DFT results

Compound & Symmetry & System & Functional & Remark & Formation energy [eV atom⁻¹] \\
\hline
Fe7Ge4 & P-6m2 & - & PET-OMat-S (machine-learned potential) & - & -0.06 \\
monoclinic Al$_{2}$PAs & Pm & - & RPBE & doubtful: it includes the strain energy of another functional's geometry & -0.57 \\
tetragonal Hf$_{2}$LaNaO$_{6}$ & P4/mmm & - & MACE-MPA-0 (machine-learned potential) & - & -3.42 \\
monoclinic AlGa$_{2}$As$_{3}$ & Cm & Cm chemical order, 50% hetero-pairs & SevenNet-0 (machine-learned potential) & - & -0.40 \\
Al1 Ga1 In2 Se6 & P-6m2, hexagonal & - & vdW-DF-C09 & - & -0.51 \\
monoclinic SnGeSi$_{4}$N$_{8}$ & Pm & - & DFT-PBE & doubtful & -0.57 \\
monoclinic Co$_{5}$Fe$_{3}$ & Pm & - & DFT-PBEsol & - & 0.03 \\
cubic InMo$_{4}$S$_{8}$ & F$\bar{4}$3m & - & rev-vdW-DF2 & doubtful: it includes the strain energy of another functional's geometry & -0.88 \\
Li4AgCuBi2 & R3m & - & DFT-PBEsol & doubtful: it includes the strain energy of another functional's geometry & -0.33 \\
Tl6CoO4 & P42/nmc & - & PBE+U & - & -0.75 \\
GaAlSb2 & Ima2 & - & DFT-PBE & - & -0.16 \\
rhombohedral Pb$_{5}$STe$_{4}$ & R3m & - & MACE-MPA-0 (machine-learned potential) & - & -0.28 \\
HfLiGe & I4/mmm & - & PET-MAD-S 1.6 (machine-learned potential) & - & -0.60 \\
cubic RuSrO$_{3}$ & Pm$\bar{3}$m & - & DFT-PBEsol & doubtful & -1.85 \\
MnAsTe3 & C2/m & - & SevenNet-0 (machine-learned potential) & doubtful: it includes the strain energy of another functional's geometry & -0.09 \\
tetragonal TiHfSr$_{3}$O$_{7}$ & I4mm & - & DFT-PBEsol & - & -3.29 \\
orthorhombic B$_{2}$NAs & Amm2 & - & PET-OMat-S+D3(BJ) (machine-learned potential) & - & 0.14 \\
orthorhombic Co$_{2}$W$_{2}$CS & Pmn2$_{1}$ & - & SevenNet-0 (machine-learned potential) & - & 0.07 \\
rhombohedral Sn$_{2}$GeSi & R3m & - & DFT-r2SCAN & - & 0.20 \\
monoclinic Al$_{2}$GaSb$_{3}$ & Cc & - & PET-OMAD-S (machine-learned potential) & - & -0.12 \\
tetragonal TaAlO$_{4}$ & I4$_{1}$/a & - & revTPSS & doubtful: it includes the strain energy of another functional's geometry & -2.88 \\
orthorhombic ZnGeN2 & Pna21 & - & PET-MAD-S 1.6+D3(BJ) (machine-learned potential) & - & -0.42 \\
trigonal GaScYN$_{3}$ & P3m1 & - & DFT-PBEsol & - & -1.28 \\
trigonal NbWSe$_{2}$Te$_{2}$ & P3m1 & - & vdW-DF2 & doubtful: it includes the strain energy of another functional's geometry & -0.25 \\